Calculated properties

Crystal	Symmetry	System	Functional	Remark	Result	lab value
orthorhombic IrTi<sub>2</sub>WO<sub>8</sub>	Cmm2	+1.5% uniaxial strain along [001]	DFT-r2SCAN	-	DOS near E<sub>F</sub> (about ±0.4 eV) 0.257 states/eV per atom; E(ε) − E(0) 1.859 meV atom⁻¹; uniaxial tensile stress (negative in compression) 3.719 GPa	-
hexagonal Al<sub>3</sub>NiNb<sub>2</sub>	P6<sub>3</sub>/mmc	-2.4% biaxial strain in the (10-10) plane	AM05	-	DOS near E<sub>F</sub> (about ±0.4 eV) 0.458 states/eV per atom	-
tetragonal In<sub>8</sub>La<sub>2</sub>SrBa<sub>5</sub>	I4/mmm	-	HSE12	-	DOS near E<sub>F</sub> (about ±0.4 eV) 0.485 states/eV per atom	-
monoclinic Ag<sub>3</sub>Pt<sub>4</sub>Mn<sub>2</sub>Fe<sub>3</sub>	P2/m	-	DFT-r2SCAN	-	DOS near E<sub>F</sub> (about ±0.4 eV) 0.602 states/eV per atom; degree of spin polarisation around E<sub>F</sub> -28.77 %; highest spin magnetic moment among all atomic sites 4.029 μ_B	-
trigonal Ge<sub>3</sub>Si<sub>2</sub>C	P3m1	at 6 GPa	WC	-	DOS near E<sub>F</sub> (about ±0.4 eV) 0.136 states/eV per atom	-
orthorhombic PbAlFe<sub>14</sub>	Cmmm	-	DFT-PBEsol	-	DOS near E<sub>F</sub> (about ±0.4 eV) 0.933 states/eV per atom; degree of spin polarisation around E<sub>F</sub> -3.82 %; G<sub>Hill</sub> 76.41 GPa; VRH Young's modulus 199.8 GPa; highest spin magnetic moment among all atomic sites 2.420 μ_B; ν (Hill average) 0.307	-
rhombohedral Ru<sub>3</sub>TiBa<sub>4</sub>O<sub>12</sub>	R-3m	-	DFT-PBEsol	-	DOS near E<sub>F</sub> (about ±0.4 eV) 0.450 states/eV per atom; degree of spin polarisation around E<sub>F</sub> -14.39 %; highest spin magnetic moment among all atomic sites 0.762 μ_B	-
orthorhombic Al<sub>6</sub>Au<sub>6</sub>Ti	Immm	-	vdW-DF3-opt2	-	DOS near E<sub>F</sub> (about ±0.4 eV) 0.397 states/eV per atom	-
trigonal Pt<sub>4</sub>NbSe<sub>8</sub>Te<sub>2</sub>	P3m1	+2.4% biaxial strain in the (0001) plane	DFT (LDA)	-	DOS near E<sub>F</sub> (about ±0.4 eV) 0.392 states/eV per atom	-
calcium cobalt copper oxide Ca2CoCuO4	Immm	Immm-ordered, unlike-pair fraction 100%	DFT-HSE06	-	DOS near E<sub>F</sub> (about ±0.4 eV) 0.067 states/eV per atom; degree of spin polarisation around E<sub>F</sub> -96.24 %; highest spin magnetic moment among all atomic sites 2.579 μ_B	-
cubic VK<sub>2</sub>Br<sub>6</sub>	Fm-3m	no spin	vdW-DF-cx	-	DOS near E<sub>F</sub> (about ±0.4 eV) 0.804 states/eV per atom	-
orthorhombic neptunium diarsenide	Cmce	-	DFT-HSE06	-	DOS near E<sub>F</sub> (about ±0.4 eV) 0.348 states/eV per atom; degree of spin polarisation around E<sub>F</sub> 54.49 %; highest spin magnetic moment among all atomic sites 3.461 μ_B	NpAs2 (P4/nmm): ordered moment 1.45 μB (single crystal, for Np, ferromagnetic phase below 18 K, moments along c, neutron diffraction)
triclinic Sn<sub>3</sub>Zn<sub>3</sub>TaZr<sub>2</sub>Mg<sub>3</sub>	P-1	P-1 order with 67% unlike pairs	GAM	-	DOS near E<sub>F</sub> (about ±0.4 eV) 0.449 states/eV per atom	-
monoclinic W<sub>6</sub>Mo<sub>2</sub>Nb<sub>2</sub>Ta	Cm	-3% biaxial strain in the (100) plane, other dimensions held	HSE03	-	DOS near E<sub>F</sub> (about ±0.4 eV) 0.363 states/eV per atom	-
orthorhombic Ni<sub>2</sub>RhCr	F222	-1.2% biaxial strain in the (001) plane	DFT-PBEsol	doubtful: it relaxed to a cell whose proportions differ from the given one's by over 8%	DOS near E<sub>F</sub> (about ±0.4 eV) 1.208 states/eV per atom; highest spin magnetic moment among all atomic sites 1.346 μ_B; mean in-plane stress (negative in compression) -4.550 GPa	-
orthorhombic ReTa<sub>3</sub>S<sub>6</sub>Se<sub>2</sub>	Imm2	-	r2SCAN+D3(BJ)	-	DOS near E<sub>F</sub> (about ±0.4 eV) 0.350 states/eV per atom	-
monoclinic SnReTeS<sub>2</sub>Se	Cm	+3% biaxial strain in the (010) plane	OFR2	-	DOS near E<sub>F</sub> (about ±0.4 eV) 0.410 states/eV per atom	-
orthorhombic CuCoBa<sub>4</sub>Si<sub>6</sub>	Fmm2	-	AM05	-	DOS near E<sub>F</sub> (about ±0.4 eV) 0.595 states/eV per atom; degree of spin polarisation around E<sub>F</sub> -3.09 %; highest spin magnetic moment among all atomic sites 0.246 μ_B	-
cubic Os<sub>2</sub>Lu<sub>2</sub>O<sub>7</sub>	Fd-3m	-	DFT (LDA)	-	DOS near E<sub>F</sub> (about ±0.4 eV) 0.691 states/eV per atom; degree of spin polarisation around E<sub>F</sub> -7.59 %; highest spin magnetic moment among all atomic sites 0.267 μ_B	-
rhombohedral Ti<sub>8</sub>SiC<sub>3</sub>	R-3m	-	rMS-RPBEl	-	DOS near E<sub>F</sub> (about ±0.4 eV) 0.694 states/eV per atom	-
Zr4Ta4SiGe3	Pm	-	DFT-HSE06	-	DOS near E<sub>F</sub> (about ±0.4 eV) 0.405 states/eV per atom	-
trigonal ordered Sc<sub>4.5</sub>Al<sub>1.5</sub>N	P-3m1	at 4 GPa	DFT-r2SCAN	doubtful: the average over energy may be far from the value at the Fermi level itself, and can even change the other way	DOS near E<sub>F</sub> (about ±0.4 eV) 0.745 states/eV per atom	-
tetragonal TaZrSrBaO<sub>6</sub>	P4/nmm	+1.5% shear strain between [001] and [110]	r2SCAN+SOC	-	DOS near E<sub>F</sub> (about ±0.4 eV) 0.198 states/eV per atom	-
tetragonal Al<sub>3</sub>AgCuCo	I4/mmm	-	DFT-PBEsol	-	DOS near E<sub>F</sub> (about ±0.4 eV) 0.380 states/eV per atom; G<sub>Hill</sub> 52.70 GPa; VRH Young's modulus 140.4 GPa; elastic constant C<sub>11</sub> 244.2 GPa; elastic constant C<sub>12</sub> 58.79 GPa; elastic constant C<sub>13</sub> 124.3 GPa	-
tetragonal In<sub>8</sub>CuAuNi<sub>2</sub>	P422	+2.25% shear strain between [001] and [110]	DFT-HSE06	-	DOS near E<sub>F</sub> (about ±0.4 eV) 0.355 states/eV per atom; E(ε) − E(0) 0.362 meV atom⁻¹; τ 0.305 GPa	-
hexagonal Ni<sub>6</sub>Pt<sub>2</sub>LaCaB<sub>2</sub>	P6/mmm	+2% biaxial strain in the (0001) plane, other dimensions held	DFT-PBEsol	-	DOS near E<sub>F</sub> (about ±0.4 eV) 0.488 states/eV per atom; E(ε) − E(0) 12.12 meV atom⁻¹; mean in-plane stress (negative in compression) 7.047 GPa	-
orthorhombic CoVGe	Pnma	-2.4% biaxial strain in the (001) plane	DFT (LDA)	doubtful: the average over energy may be far from the value at the Fermi level itself, and can even change the other way	DOS near E<sub>F</sub> (about ±0.4 eV) 0.915 states/eV per atom	-
monoclinic Al<sub>4</sub>Pt<sub>3</sub>CoNb<sub>4</sub>	Pm	-1.6% uniaxial strain along [010]	DFT-PBEsol	-	DOS near E<sub>F</sub> (about ±0.4 eV) 0.610 states/eV per atom; E(ε) − E(0) 0.919 meV atom⁻¹; uniaxial tensile stress (negative in compression) -1.208 GPa	-
Hf3NbO8	P-4m2	-	DFT-PBEsol	doubtful: the average over energy may be far from the value at the Fermi level itself, and can even change the other way	DOS near E<sub>F</sub> (about ±0.4 eV) 0.295 states/eV per atom	-
tetragonal Ga<sub>6</sub>Np	P4/mmm	-	PBEsol+SOC	-	DOS near E<sub>F</sub> (about ±0.4 eV) 1.240 states/eV per atom; highest spin magnetic moment among all atomic sites 4.303 μ_B; maximum magnitude of the site-projected orbital moment 4.361 μ_B	-
LaNi2O4	I41/a	-	rMS-RPBEl	-	DOS near E<sub>F</sub> (about ±0.4 eV) 0.414 states/eV per atom; degree of spin polarisation around E<sub>F</sub> -49.03 %; highest spin magnetic moment among all atomic sites 0.495 μ_B	-
rhombohedral ZnS<sub>2</sub>C<sub>2</sub>Se<sub>6</sub>F<sub>6</sub>	R-3	at 4 GPa	r2SCAN+D3(BJ)	-	DOS near E<sub>F</sub> (about ±0.4 eV) 0.081 states/eV per atom	-